{"compound": "GeSi₂O₆", "space_group": "C222", "system": "-1% (001) biaxial strain", "method": "PBE", "remark": "doubtful", "directional harmonic mean hole mass ⟨1/mh*⟩⁻¹ [m₀]": 2.724}
{"compound": "tin dioxide", "space_group": "P3₂21", "method": "PBEsol", "remark": "doubtful", "directional harmonic mean hole mass ⟨1/mh*⟩⁻¹ [m₀]": 6.994}
{"compound": "InSc₄N₅", "space_group": "Immm", "system": "-0.75% (100) biaxial strain", "method": "PBEsol", "directional harmonic mean hole mass ⟨1/mh*⟩⁻¹ [m₀]": 0.444, "elastic strain energy [meV atom⁻¹]": 2.012, "average in-plane stress (tensile positive) [GPa]": -3.530}
{"compound": "MgGe₂ZnO₄", "space_group": "P3m1", "method": "PBEsol", "directional harmonic mean hole mass ⟨1/mh*⟩⁻¹ [m₀]": 1.231}
{"compound": "zirconium oxysulfide", "space_group": "I4̄m2", "method": "BLYP", "remark": "doubtful: the gap is so narrow that the bands may be inverted", "directional harmonic mean hole mass ⟨1/mh*⟩⁻¹ [m₀]": 0.839}
{"compound": "Pt₃AlAgO₈", "space_group": "R3m", "system": "+1% (0001) biaxial strain", "method": "PBE", "remark": "doubtful", "directional harmonic mean hole mass ⟨1/mh*⟩⁻¹ [m₀]": 5.162}
{"compound": "CsKMgSe2", "space_group": "P-4m2", "method": "r2SCAN", "remark": "doubtful", "directional harmonic mean hole mass ⟨1/mh*⟩⁻¹ [m₀]": 1.512}
{"compound": "Ti₃HfO₈", "space_group": "Pm", "system": "-2% (001) biaxial strain", "method": "PBEsol", "remark": "doubtful", "directional harmonic mean hole mass ⟨1/mh*⟩⁻¹ [m₀]": 3.711}
{"compound": "LiLaMo2O8", "space_group": "I-4", "system": "at 2 GPa", "method": "PBEsol", "remark": "doubtful", "directional harmonic mean hole mass ⟨1/mh*⟩⁻¹ [m₀]": 2.047}
{"compound": "TiAsCl", "space_group": "P3m1", "method": "optB88-vdW", "directional harmonic mean hole mass ⟨1/mh*⟩⁻¹ [m₀]": 2.100, "shear modulus (VRH average) [GPa]": 19.46, "isotropic Young's modulus in the Voigt–Reuss–Hill (VRH) scheme [GPa]": 48.68, "elastic modulus C11 [GPa]": 98.93, "elastic modulus C12 [GPa]": 24.54}
{"compound": "ZnCdSSe", "space_group": "P3m1", "system": "+1.5% equibiaxial strain in (0001), other strain components zero", "method": "PBEsol+D3(BJ)", "directional harmonic mean hole mass ⟨1/mh*⟩⁻¹ [m₀]": 0.282}
{"compound": "CdS", "space_group": "P63mc", "system": "on the lattice of CdSe", "method": "PBEsol", "directional harmonic mean hole mass ⟨1/mh*⟩⁻¹ [m₀]": 0.292, "shear modulus (VRH average) [GPa]": 19.38, "isotropic Young's modulus in the Voigt–Reuss–Hill (VRH) scheme [GPa]": 48.34, "elastic modulus C11 [GPa]": 59.48, "elastic modulus C12 [GPa]": 20.90, "measured": "unstrained CdS (P63mc): hole mass 0.8 m_e (300 K), Young's modulus 42 GPa; unstrained CdS (hexagonal, P63mc): shear modulus 15 GPa (293 K, polycrystal average from single-crystal data), C12 52.12 GPa (single crystal); unstrained CdS (wurtzite, P63mc): C11 84.3 GPa"}
{"compound": "Zn₂Cd₂S₃Se", "space_group": "R3m", "system": "uniaxially strained by -1.5% along [0001]", "method": "r2SCAN", "directional harmonic mean hole mass ⟨1/mh*⟩⁻¹ [m₀]": 0.440, "elastic strain energy [meV atom⁻¹]": 1.657, "tension-positive uniaxial stress [GPa]": -1.409}
{"compound": "Cs2K3AgO2Te", "space_group": "P-4m2", "method": "PBEsol", "remark": "doubtful", "directional harmonic mean hole mass ⟨1/mh*⟩⁻¹ [m₀]": 1.371}
{"compound": "Al₂GaPAs₂", "space_group": "I4̄m2", "method": "PBE", "directional harmonic mean hole mass ⟨1/mh*⟩⁻¹ [m₀]": 0.212, "shear modulus (VRH average) [GPa]": 42.61, "isotropic Young's modulus in the Voigt–Reuss–Hill (VRH) scheme [GPa]": 106.3, "elastic modulus C11 [GPa]": 135.6, "elastic modulus C12 [GPa]": 25.68}
{"compound": "gallium phosphate", "space_group": "I4̄", "system": "uniaxially strained by +3.6% along [110]", "method": "r2SCAN", "remark": "doubtful", "directional harmonic mean hole mass ⟨1/mh*⟩⁻¹ [m₀]": 4.956}
{"compound": "CdZnSi2O6", "space_group": "R3", "method": "PBE", "remark": "doubtful", "directional harmonic mean hole mass ⟨1/mh*⟩⁻¹ [m₀]": 2.320}
{"compound": "Ge4SSeTe2", "space_group": "Pm", "method": "rSCAN", "directional harmonic mean hole mass ⟨1/mh*⟩⁻¹ [m₀]": 0.321}
{"compound": "Ge3Si5", "space_group": "Cm", "method": "PBEsol", "directional harmonic mean hole mass ⟨1/mh*⟩⁻¹ [m₀]": 0.167}
{"compound": "SnHfO₄", "space_group": "Pmma", "system": "-4.5% (100) biaxial strain", "method": "r2SCAN+D3(BJ)-ATM", "directional harmonic mean hole mass ⟨1/mh*⟩⁻¹ [m₀]": 3.478, "elastic strain energy [meV atom⁻¹]": 62.99, "average in-plane stress (tensile positive) [GPa]": -11.62}
{"compound": "K2BrI", "space_group": "P4/mmm", "method": "PBE", "directional harmonic mean hole mass ⟨1/mh*⟩⁻¹ [m₀]": 1.228, "shear modulus (VRH average) [GPa]": 6.44, "isotropic Young's modulus in the Voigt–Reuss–Hill (VRH) scheme [GPa]": 16.36, "elastic modulus C11 [GPa]": 20.02, "elastic modulus C12 [GPa]": 11.16}
{"compound": "PbS₂O₅", "space_group": "P2₁/c", "system": "+3% equibiaxial strain in (001), other strain components zero", "method": "PBE", "directional harmonic mean hole mass ⟨1/mh*⟩⁻¹ [m₀]": 1.729}
{"compound": "GeSi13", "space_group": "R3m", "method": "GFN1-xTB (tight binding)", "directional harmonic mean hole mass ⟨1/mh*⟩⁻¹ [m₀]": 0.295, "shear modulus (VRH average) [GPa]": 45.82, "isotropic Young's modulus in the Voigt–Reuss–Hill (VRH) scheme [GPa]": 116.2, "elastic modulus C11 [GPa]": 151.4, "elastic modulus C12 [GPa]": 53.12}
{"compound": "Na2CO3", "space_group": "C2/m", "system": "+3% uniaxial strain along [001]", "method": "mBJ", "remark": "doubtful", "directional harmonic mean hole mass ⟨1/mh*⟩⁻¹ [m₀]": 4.029}